Computed values

crystal  space group  method  first bright exciton energy with spin-orbit correction [eV]
wolframite-type indium tantalate  -  derived from HSE06, and from the Bethe-Salpeter equation (on r²SCAN's bands, from G0W0's gap), with any spin-orbit correction  5.30
orthorhombic MgSiN2  Pna21  derived from the Bethe-Salpeter equation (on r²SCAN's bands, from G0W0's gap), with any spin-orbit correction  6.54
zinc germanate  R3̄  derived from HSE06, and from the Bethe-Salpeter equation (on r²SCAN's bands, from G0W0's gap), with any spin-orbit correction  4.57
Sr₃Lu₄O₉  R32  derived from HSE06, and from the Bethe-Salpeter equation (on r²SCAN's bands, from G0W0's gap), with any spin-orbit correction  4.74
Sm(OH)₃  P6₃/m  derived from HSE06+D3, and from the Bethe-Salpeter equation (on r²SCAN's bands, from G0W0's gap), with any spin-orbit correction  6.01
CaZn₂F₆  P3̄1m  derived from the Bethe-Salpeter equation (on r²SCAN's bands, from G0W0's gap), with any spin-orbit correction  7.96
ordered Sr₀.₅Ca₀.₅TiGeO₅  P2₁  derived from HSE06, and from the Bethe-Salpeter equation (on r²SCAN's bands, from G0W0's gap), with any spin-orbit correction  4.26
Na₃Ti₂Si₂O₈(PO₄)  Cc  derived from HSE06, and from the Bethe-Salpeter equation (on r²SCAN's bands, from G0W0's gap), with any spin-orbit correction  4.85
K₂GeTe₄  P2₁/c  derived from HSE06, and from the Bethe-Salpeter equation (on r²SCAN's bands, from G0W0's gap), with any spin-orbit correction  2.10
Na3NdBr6  R3  derived from HSE06, and from the Bethe-Salpeter equation (on r²SCAN's bands, from G0W0's gap), with any spin-orbit correction  5.80
double perovskite cesium sodium scandium chloride  -  derived from HSE06, and from the Bethe-Salpeter equation (on r²SCAN's bands, from G0W0's gap), with any spin-orbit correction  5.87
α-magnesium pyrovanadate  -  derived from the Bethe-Salpeter equation (on r²SCAN's bands, from G0W0's gap), with any spin-orbit correction  3.93
CsBeF₃  Pnma  derived from HSE06, and from the Bethe-Salpeter equation (on r²SCAN's bands, from G0W0's gap), with any spin-orbit correction  10.09
schiavinatoite (NbBO₄)  -  derived from HSE06, and from the Bethe-Salpeter equation (on r²SCAN's bands, from G0W0's gap), with any spin-orbit correction  3.87
Pr₄O₄(PO₄)Cl  Pmn2₁  derived from HSE06, and from the Bethe-Salpeter equation (on r²SCAN's bands, from G0W0's gap), with any spin-orbit correction  6.23
praseodymium borate  Pnma  derived from HSE06, and from the Bethe-Salpeter equation (on r²SCAN's bands, from G0W0's gap), with any spin-orbit correction  6.79
Sc₄In₂O₉  P3̄c1  derived from HSE06, and from the Bethe-Salpeter equation (on r²SCAN's bands, from G0W0's gap), with any spin-orbit correction  5.63
HgAsO₃  P3̄1m  derived from HSE06, and from the Bethe-Salpeter equation (on r²SCAN's bands, from G0W0's gap), with any spin-orbit correction  3.42
sinoite (disilicon dinitride oxide)  -  derived from the Bethe-Salpeter equation (on r²SCAN's bands, from G0W0's gap), with any spin-orbit correction  7.14
Ca₄Ta₆O₁₉  I23  derived from HSE06, and from the Bethe-Salpeter equation (on r²SCAN's bands, from G0W0's gap), with any spin-orbit correction  4.44
tetragonal barium titanate  P4mm  derived from HSE06, and from the Bethe-Salpeter equation (on r²SCAN's bands, from G0W0's gap), with any spin-orbit correction  3.57
jeppeite (potassium hexatitanate)  C2/m  derived from the Bethe-Salpeter equation (on r²SCAN's bands, from G0W0's gap), with any spin-orbit correction  4.03
β-KSiH3  Pnma  derived from the Bethe-Salpeter equation (on r²SCAN's bands, from G0W0's gap), with any spin-orbit correction  3.65
ZrGe₂O₆  P3̄1m  derived from HSE06, and from the Bethe-Salpeter equation (on r²SCAN's bands, from G0W0's gap), with any spin-orbit correction  5.42